We ran r2SCAN with semicore states on an O atom (bonded to 4 Zn at 1.98 to 2.01 Å) in amorphous Ga-Zn oxide (Ga:Zn = 1:5) (defect-free, quenched sample 6) (remark: such values missed their lab check; a learned potential made the glass) and found that its oxygen-17 quadrupolar coupling C_Q is -1.81 MHz.

We ran LAK on r2SCAN geometries on an O atom (bonded to 2 In and 2 Zn; 2.57 Å from the defect) at interstitial H (charge -1; as a hydroxyl; nearest metals Zn at 2.5 Å, Zn at 2.6 Å, Zn at 2.6 Å, In at 2.7 Å and In at 2.7 Å) in amorphous indium zinc oxide with an atomic In:Zn ratio of 1:2 (remark: such values missed their lab check; a learned potential made the glass; it may ionize in a larger cell; metals trap two of the electrons, and in HSE06 such forms are almost never as stable as charge +1; includes a lasting rearrangement of the glass) and found that its oxygen-17 quadrupolar coupling C_Q is -2.33 MHz.

We ran LAK on r2SCAN geometries on an O atom (bonded to 3 In and 1 Zn at 1.94 to 2.29 Å) in In-Ga-Zn oxide (amorphous, 2:3:1 metal atomic ratio) (defect-free, quenched sample 3) (remark: such values missed their lab check; a learned potential made the glass) and found that its oxygen-17 quadrupolar coupling C_Q is 3.66 MHz.

When an O atom (bonded to 3 Ga at 1.82 to 2.01 Å) in amorphous Ga-Zn oxide (Ga:Zn = 5:1) (defect-free, quenched sample 7) is calculated with r2SCAN with semicore states (remark: such values missed their lab check; a learned potential made the glass), the oxygen-17 quadrupolar coupling C_Q is 5.12 MHz.

We ran LAK on r2SCAN geometries on an O atom (bonded to 3 In and 1 Ga at 1.98 to 2.27 Å) in amorphous indium gallium oxide with an atomic In:Ga ratio of 2:1 (defect-free, quenched sample 8) (remark: such values missed their lab check; a learned potential made the glass) and found that its oxygen-17 quadrupolar coupling C_Q is 2.80 MHz.

We ran r2SCAN on an O atom (bonded to 3 Ga; 2.90 Å from the defect) at an O vacancy (charge 0; the missing O was bonded to 3 Ga; nearest metals Ga at 1.6 Å, Ga at 1.7 Å, Ga at 2.3 Å, Ga at 2.9 Å and Ga at 3.1 Å) in amorphous In-Ga oxide (In:Ga = 1:2) (remark: such values missed their lab check; a learned potential made the glass) and found that its oxygen-17 quadrupolar coupling C_Q is 5.53 MHz and its quadrupole asymmetry parameter η is 0.66.

When an O atom (bonded to 3 In and 1 Zn at 1.99 to 2.34 Å) in amorphous indium zinc oxide with an atomic In:Zn ratio of 1:1 (defect-free, quenched sample 5) is calculated with LAK on r2SCAN geometries (remark: such values missed their lab check; a learned potential made the glass), the oxygen-17 quadrupolar coupling C_Q is -2.45 MHz.

We ran r2SCAN with semicore states on an O atom (bonded to 2 In and 2 Ga at 1.82 to 2.20 Å) in amorphous In-Ga oxide (In:Ga = 1:1) (defect-free, quenched sample 8) (remark: such values missed their lab check; a learned potential made the glass) and found that its oxygen-17 quadrupolar coupling C_Q is -2.12 MHz.